First-principles data

crystal; symmetry; functional; result
orthorhombic RbTlSnS3; Cmcm, no. 63; r2SCAN+rVV10; "nearest neighbours (Sn–S) 2.34 Å; nearest neighbours (Rb–S) 3.32 Å; nearest neighbours (Tl–S) 3.32 Å"
tetragonal WFeRhPt; I-4m2, no. 119; DFT-r2SCAN; "nearest neighbours (Rh–Pt) 2.71 Å; nearest neighbours (W–Fe) 2.71 Å"
trigonal CsRbTcF6; P-31c, no. 163; DFT-r2SCAN; "nearest neighbours (Tc–F) 1.95 Å; nearest neighbours (Rb–F) 2.82 Å; nearest neighbours (Cs–F) 2.99 Å"
LTT Nd2NiO4; -; r2SCAN+U; "nearest neighbours (Ni–O) 1.95 Å; nearest neighbours (Nd–O) 2.30 Å"
tetragonal Sr3MgZn2; P4/mmm, no. 123; DFT-r2SCAN; "nearest neighbours (Sr–Zn) 3.34 Å; nearest neighbours (Sr–Mg) 3.64 Å"
triclinic C20H14BrClN2O2; P-1, no. 2; r2SCAN+rVV10; "nearest neighbours (H–N) 1.01 Å; nearest neighbours (H–O) 1.01 Å; nearest neighbours (C–H) 1.08 Å; nearest neighbours (C–O) 1.22 Å; nearest neighbours (C–N) 1.30 Å; nearest neighbours (C–C) 1.38 Å"
monoclinic Cs2KFe(CN)6; P21/c, no. 14; DFT-r2SCAN; "nearest neighbours (C–N) 1.16 Å; nearest neighbours (Fe–C) 1.91 Å; nearest neighbours (K–N) 2.81 Å; nearest neighbours (Cs–N) 3.24 Å"
Ca2CoB10; Pbam; DFT-r2SCAN; "nearest neighbours (B–B) 1.68 Å; nearest neighbours (Co–B) 2.07 Å; nearest neighbours (Ca–B) 2.86 Å"
orthorhombic Zr3Ni2Zn9; Immm, no. 71; DFT-r2SCAN; "nearest neighbours (Zn–Zn) 2.42 Å; nearest neighbours (Ni–Zn) 2.49 Å; nearest neighbours (Zr–Ni) 2.70 Å; nearest neighbours (Zr–Zn) 2.91 Å"
cubic Ba2SrWO6; Fm-3m, no. 225; DFT-r2SCAN; "nearest neighbours (W–O) 1.92 Å; nearest neighbours (Sr–O) 2.38 Å; nearest neighbours (Ba–O) 3.05 Å"
tetragonal Mo2Pt9Cu; P4/mmm, no. 123; DFT-r2SCAN; "nearest neighbours (Mo–Pt) 2.69 Å; nearest neighbours (Pt–Cu) 2.76 Å; nearest neighbours (Pt–Pt) 2.76 Å"
tetragonal CaLaBi6; P4/mmm, no. 123; r2SCAN+rVV10; "nearest neighbours (Bi–Bi) 3.49 Å; nearest neighbours (Ca–Bi) 3.49 Å; nearest neighbours (La–Bi) 3.49 Å"
orthorhombic CsGeB3O7; Pna21, no. 33; DFT-r2SCAN; "nearest neighbours (B–O) 1.35 Å; nearest neighbours (Ge–O) 1.73 Å; nearest neighbours (Cs–O) 2.99 Å"
tetragonal Mn2RhIr9; P4/mmm, no. 123; DFT-r2SCAN; "nearest neighbours (Ir–Ir) 2.70 Å; nearest neighbours (Mn–Ir) 2.70 Å; nearest neighbours (Rh–Ir) 2.70 Å"
Y2Rh3Sn5; Cmc21; DFT-r2SCAN; "nearest neighbours (Rh–Sn) 2.61 Å; nearest neighbours (Y–Rh) 2.84 Å; nearest neighbours (Y–Sn) 3.13 Å"
rhombohedral Ca2YZn9; R-3m, no. 166; DFT-r2SCAN; "nearest neighbours (Zn–Zn) 2.59 Å; nearest neighbours (Y–Zn) 3.11 Å; nearest neighbours (Ca–Zn) 3.12 Å"
tetragonal YAu8Zn4; I4/mmm, no. 139; DFT-r2SCAN; "nearest neighbours (Au–Zn) 2.67 Å; nearest neighbours (Y–Au) 3.04 Å"
ZrTi2Se6; C2/m; r2SCAN+rVV10; "nearest neighbours (Ti–Se) 2.53 Å; nearest neighbours (Zr–Se) 2.66 Å"
tetragonal CaCu2Ga2; I4/mmm, no. 139; DFT-r2SCAN; "nearest neighbours (Cu–Cu) 2.44 Å; nearest neighbours (Cu–Ga) 2.47 Å; nearest neighbours (Ca–Cu) 3.15 Å"
RbTiCl4; C2/c; r2SCAN+U+rVV10; "nearest neighbours (Ti–Cl) 2.34 Å; nearest neighbours (Rb–Cl) 3.16 Å"
hexagonal Na3Ce5Cl18; P-6, no. 174; r2SCAN+U; "nearest neighbours (Na–Cl) 2.80 Å; nearest neighbours (Ce–Cl) 2.84 Å"
LaY5P6; C2/m; DFT-r2SCAN; "nearest neighbours (Y–P) 2.82 Å; nearest neighbours (La–P) 2.94 Å"
orthorhombic ScMg3Pd2; Pmc21, no. 26; DFT-r2SCAN; "nearest neighbours (Mg–Pd) 2.64 Å; nearest neighbours (Sc–Pd) 2.79 Å"
orthorhombic RhPd2PtGa2; Pmc21, no. 26; DFT-r2SCAN; "nearest neighbours (Pt–Ga) 2.52 Å; nearest neighbours (Rh–Ga) 2.55 Å; nearest neighbours (Pd–Ga) 2.56 Å"